| compound | symmetry | system | functional | remark | average phonon-defect relaxation rate 1/τ at 2 THz, mass mismatch only [ns⁻¹] | average phonon-defect relaxation rate 1/τ at 3 THz, mass mismatch only [ns⁻¹] | average phonon-defect relaxation rate 1/τ at 4 THz, mass mismatch only [ns⁻¹] | average phonon-defect relaxation rate 1/τ at 6 THz, mass mismatch only [ns⁻¹] | average phonon-defect relaxation rate 1/τ at 8 THz, mass mismatch only [ns⁻¹] | average phonon-defect relaxation rate 1/τ at 12 THz, mass mismatch only [ns⁻¹] |
|---|---|---|---|---|---|---|---|---|---|---|
| 4H-SiC | P63mc | platinum on the silicon site (PtSi), 4H polytype, hexagonal silicon site, q = -1, 3 unpaired spins, without phonon-carrier scattering, defect density 1e20 cm⁻³ | PBEsol (partly with r2SCAN force constants) + T-matrix and Boltzmann transport | the same calculation in r2SCAN missed its lab check on dopants that give free carriers; leaves out scattering by the defect's spin or reorientation; from a small supercell, whose images affect the defect strongly | 5.1 | 76 | 790 | 110 | 60 | 67 |